| formula | system | theory | remark | equilibrium charge state with E<sub>F</sub> = E<sub>VBM</sub> of Si<sub>0.25</sub>Ge<sub>0.75</sub> [e] | charge state with the lowest formation energy for E<sub>F</sub> at the CBM of Si<sub>0.25</sub>Ge<sub>0.75</sub> [e] |
|---|---|---|---|---|---|
| Ge vacancy near the SiO<sub>2</sub> interface with fully relaxed (001)-oriented Si<sub>0.25</sub>Ge<sub>0.75</sub> | 9.0 angstroms inside the Si<sub>0.25</sub>Ge<sub>0.75</sub> from interface 2, at a site with 3 Ge and 1 Si bonds | HISS | one site in one model; shallow levels aren't counted; a nearby site is lower; a lower state of another sort isn't counted | 1 | -3 |